First-principles data

rev-vdW-DF2 gives the adsorbed-state conversion of Hf(NH2)I3 into Hf(HI)(NH)I2 on (100)-oriented HfN with hafnium/nitrogen surface termination a breaking N-H bond distance at the TS of 2.46 angstrom, an iodine-hydrogen distance in the activated complex (bond being formed) of 1.65 angstrom, a magnitude of the imaginary frequency at the transition state in the rigid-slab approximation of 350 cm⁻¹, a net adsorbate charge at the transition state from Bader analysis of -0.74 e and a ZPVE correction to the forward barrier height of -0.20 eV.

rev-vdW-DF2 predicts that the reaction HMe-amd* → Me-amd* + H* on Ni/Si-terminated NiSi(010) (axes b < a < c) (HMe-amd: N,N'-dimethylacetamidine, Me-amd: N,N'-dimethylacetamidinate) has a breaking N-H bond distance at the TS of 1.35 angstrom, a magnitude of the imaginary frequency at the transition state in the rigid-slab approximation of 1101 cm⁻¹, a net adsorbate charge at the transition state from Bader analysis of -0.61 e and a ZPVE correction to the forward barrier height of -0.18 eV.

rev-vdW-DF2 predicts that the decomposition of NH3* to NH2* + H* over Mo(321) in the presence of coadsorbed cyclopentadienyl (Cp) at 2.4 nm⁻² (slab cell with a surface area of 1.67 nm²) (remark: the layer has a lower arrangement that the search missed) has a breaking N-H bond distance at the TS of 1.32 angstrom, a magnitude of the imaginary frequency at the transition state in the rigid-slab approximation of 1279 cm⁻¹, a net adsorbate charge at the transition state from Bader analysis of -0.32 e and a ZPVE correction to the forward barrier height of -0.19 eV.

rev-vdW-DF2 predicts that the reaction CH3NH2* → CH3NH* + H* on Pt(111) has a breaking N-H bond distance at the TS of 1.90 angstrom, a magnitude of the imaginary frequency at the transition state in the rigid-slab approximation of 404 cm⁻¹, a net adsorbate charge at the transition state from Bader analysis of 0.03 e and a ZPVE correction to the forward barrier height of -0.23 eV.